Calculations on anatase TiO2 with 2 Sc for Ti and 1 Mo for Ti in 16 formula units (lowest arrangement found, stress-free, space group P-4m2, the ideal anatase cell's axes a ≤ b) with PBEsol (remark: the same calculation in r2SCAN+rVV10 missed its lab check; the soft mode is very sensitive to the pseudopotentials) yield an ω_soft (E ∥ a) of 28 cm⁻¹, an ω_soft (E ∥ b) of 28 cm⁻¹, a wavenumber of the soft transverse optical phonon polarised along c of 321 cm⁻¹, a relative weight of the soft mode in the phonon part of the permittivity (E ∥ a) of 0.74, a fractional soft-mode contribution to ε_ion along b of 0.74 and a proportion of the ionic dielectric response along c arising from the soft phonon of 0.57.

With rev-vdW-DF2 on r2SCAN+rVV10 geometries, we obtain for the reaction Si-O + NH3 → Si-NH2 + H-O of one molecule with one Si-O bond in Al₂SiO₅ in the amorphous state (one site chosen for a low-lying TS, bond length 1.61 Å, attacked Si neighbors: 4 O, leaving O neighbors: 1 Si + 1 Al, Si–O–Al angle: 122°) (remark: barely checked against measurements; a learned potential made the glass; other bonds change too; probably about 0.2 eV too low, to judge by coupled cluster on molecules; the search is unsure in glasses with a metal; the attacked bond doesn't fully break) an E_TS (vs. free gas + empty glass) of 0.79 eV.

With PBEsol + transition-state theory with r2SCAN vibrations, we obtain for a single Al adatom on the Al-terminated (101) surface of D0_22-Al₃V (unreconstructed surface, lowest-energy termination) (remark: the same calculation in r2SCAN missed its lab check on pure metals' adatoms; this ideal face wouldn't be stable in equilibrium) a log10[D_d (cm²/s)] across [010] at T = 300 °C of -11.2.

Calculations on interstitial H near the interface of Si3N4 on the polar faces of Al0.25Ga0.75N (3.6 Å into the Al0.25Ga0.75N from interface 1, the metal face, (0001), of Al0.25Ga0.75N against Si3N4, bonded to 1 N at charge +1, bonded to 1 Al + 2 Ga at charge -1) with HSE06 (remark: one site in one model; a metastable level; the H stays a proton, with its electrons on the stack's own atoms; this method missed its lab check; includes rebonding) yield a position of the vertical 0 → +1 level above the top of the valence band of Al₀.₂₅Ga₀.₇₅N of 2.40 eV, a relaxation energy after the vertical transition from charge 0 to +1 of 1.03 eV and a configuration-coordinate difference ΔQ between the +1 and 0 charge states of 2.6 amu^½ Å.

With r2SCAN, we obtain for an O atom (bonded to 1 In, 2 Ga and 1 Zn; 3.59 Å from the defect) at an O vacancy (charge 0; the missing O was bonded to 1 In, 1 Ga and 1 Zn; nearest metals Zn at 1.7 Å, In at 2.0 Å, Ga at 2.6 Å, Zn at 3.2 Å and Ga at 3.6 Å) in amorphous indium gallium zinc oxide with an atomic ratio of In:Ga:Zn = 1:3:2 (remark: such values missed their lab check; a learned potential made the glass) a ¹⁷O C_Q of 2.51 MHz and an electric-field-gradient (EFG) asymmetry η of 0.56.

With B2GP-PLYP-D3(BJ)//ωB97X-D3(BJ), we obtain for the gas-phase dissociative ionization e⁻ + CuCp2 → CuCp⁺ + Cp + 2 e⁻ (remark: not checked against measurements) an E_th (thermochemical, 0 K) of 9.05 eV.

Calculations on N on O's site in HfZrO4 (Pc) (polar orthorhombic phase, Hf and Zr in alternate (001) planes, charge +1, at a 3-fold site of O, C1 symmetry, atom: the defect's N, with 1 O, 2 Hf and 2 Zr as neighbours) with r2SCAN yield a maximum eigenvalue of the atom's 3×3 on-site Hessian block (all other atoms frozen) of 23.9 eV/Å², an on-site force constant along the intermediate principal axis (all other atoms fixed) of 15.0 eV/Å² and a self-force constant along the softest principal axis with the rest of the lattice frozen of 9.10 eV/Å².

With r2SCAN with HSE06 band edges, we obtain for Ba on Si's site in zinc-blende GeSi (F-43m) (remark: not converged with the cell's size) a ZPL (h⁺ capture at q = -1) of 0.75 eV.

With rev-vdW-DF2, we obtain for the band of the bend of OH bonded to Si (mixed with the bend of NH bonded to two Si; motion of the slab's own bonds; 9 modes per cell) on β-Si₃N₄(0001) with 6.0 OH/nm² and 6.0 NH/nm² (lateral cell size 1.5 nm²) (remark: not checked against measurements) an absolute IR intensity A per cell (E-field perpendicular to the surface) of 220 km/mol.

With PBE0-D3(BJ)//ωB97X-D3(BJ), we obtain for the gas-phase dissociative electron attachment e⁻ + (SiMe2OMe)2O → CH3OSi(CH3)2OSi(CH3)2OCH2 + H⁻ (parent molecule: 1,3-dimethoxytetramethyldisiloxane) (remark: not checked against measurements) an E_th (thermochemical, 0 K) of 3.32 eV.

Calculations on the initial uptake of tetrakis(dimethylamido)hafnium after the inhibitor bis(dimethylamino)dimethylsilane (100 Pa; a layer with a one-molecule gap in each cell wherever it stays) on bare W(110) vs. AlN(0001), surface Al atoms ¾ NH₂-capped and ¼ NH₃-capped (precursor gas at 10 Pa) with transition-state theory on rev-vdW-DF2//r2SCAN+rVV10 (no better than guessing on published processes) (remark: this method missed its lab check on sticking probabilities; first steps on ideal surfaces, not a film's selectivity; this approach missed its lab check on selectivity; uptake on W(110) may be too high) yield a log10(R_W(110)/R_AlN) for uptake at 150 °C of 11.4, a log10(R_W(110)/R_AlN) for uptake at 250 °C of 10.8 and a log10(R_W(110)/R_AlN) for uptake at 350 °C of 10.4.

Calculations on a Zn atom (neighbours O at 1.92, 1.95 and 1.96 Å; H at 1.72 Å; nearest metal Zn at 2.84 Å; 1.72 Å from the defect) at interstitial H (charge 0; as H on metal; nearest metals Zn at 1.7 Å, Zn at 1.7 Å, Zn at 2.5 Å, Zn at 2.9 Å and Zn at 3.0 Å) in amorphous In-Zn oxide (In:Zn = 1:5) with LAK on r2SCAN geometries (remark: a learned potential made the glass; the structure isn't a minimum in HSE06; the isotropic part lacks core polarization; this form is never the stable one in HSE06) yield a ⁶⁷Zn isotropic hf coupling of -28.5 MHz, a smallest-magnitude principal value of the ⁶⁷Zn hyperfine tensor of -17.8 MHz, a principal value of A(⁶⁷Zn) with the second-largest magnitude of -27.4 MHz and a ⁶⁷Zn HFC tensor principal value of greatest magnitude of -40.4 MHz.

With ωB97X-D3(BJ), we obtain for gaseous ZnCl2(C2H4)⁺ (doublet, in loosely held pieces, cation of: dichloro(ethylene)zinc) (remark: DFT may falsely share the charge between the ion's pieces) a q_Hirshfeld(Zn) of 0.64 e, a minimum Hirshfeld charge on a single Cl atom of -0.19 e, a max. Hirshfeld charge on one Cl atom of -0.02 e, a spin population (Hirshfeld) of the zinc atom of 0.02, a minimum Hirshfeld spin population on any Cl atom of 0.00 and a maximum Hirshfeld N_α − N_β on one Cl atom of 0.25.

Calculations on the initial uptake of tricarbonyl(trimethylenemethane)ruthenium after the inhibitor acetic acid (100 Pa; a layer with a one-molecule gap in each cell wherever it stays) on native copper oxide, modeled as Cu₂O(100) with 5.6 bridging OH groups per nm², versus amorphous SiO₂ with 4.1 OH groups per nm² (precursor gas at 10 Pa) with transition-state theory on HSE06-D3(BJ)//r2SCAN+rVV10 (no better than guessing on published processes) (remark: r2SCAN+rVV10 missed its lab check on sticking probabilities; first steps on ideal surfaces, not a film's selectivity; one patch of a glass that a learned potential made; the limits are for a further step that takes 1 s or no time; the reference surface relaxed to a lower form; the slab has a lower form; this approach missed its lab check on selectivity; uptake on oxidised Cu is rough) yield a log₁₀ of uptake rate on oxidized Cu over SiO₂ (lower limit, 150 °C) of -8.6, a log₁₀ of uptake rate on oxidized Cu over SiO₂ (lower limit, 250 °C) of -7.6, an upper limit of log10 of the uptake rate on oxidised Cu over that on SiO₂ at 150 °C of -7.4 and an upper limit of log10 of the uptake rate on oxidised Cu over that on SiO₂ at 250 °C of -3.5.

With HSE06 + transition-state theory with a kT/h prefactor, we obtain for an As dangling bond (backed by two Ga and one As) near the interface of Al2O3 on As-terminated GaAs(001) (1.6 Å into the GaAs from interface 2, the lower As-terminated (001) face of GaAs against Al2O3, total charge 0, reaction: As• + H2 → As-H + H) (remark: one path at one site in one model; the bonds that change differ from those named; the released atom ends up bonded, not free; not checked against measurements) a log10 of the ZPE-corrected reverse rate constant in s⁻¹ at 125 °C of 10.5 and a log10 of the ZPE-corrected reverse rate constant in s⁻¹ at 400 °C of 11.7.

Calculations on half-Heusler BiMgNi ((001) surface orientation, in-plane transport direction orthogonal to [110], no grain boundaries, purely diffuse surface scattering) with r2SCAN + a Boltzmann size-effect model (remark: not checked against measurements; its bulk resistivity comes from a calculation that missed its lab check) yield an electrical resistivity as a 5 nm thin film at 295 K of 20.6 μΩ·cm, an electrical resistivity as a 10 nm thin film at 295 K of 15.6 μΩ·cm and an electrical resistivity as a 20 nm thin film at 295 K of 12.7 μΩ·cm.